{"formula": "α-Ga2O3", "sg": "R-3c", "case": "Mg on Ga's site", "xc": "r2SCAN with HSE06 band edges", "acceptor level (0/-1) above Ev [eV]": 1.02, "acceptor level (0/-1) below Ec [eV]": 3.60, "experiment": "Ga2O3 (β, C2/m): defect level above the valence band 1.1 eV (single crystal, for Mg, acceptor (0/-), level assumed equal to activation energy, resistivity activation energy), defect level above the valence band 1.05 eV (for Mg, acceptor, peak specific to Mg doping, approximate, PICTS)"}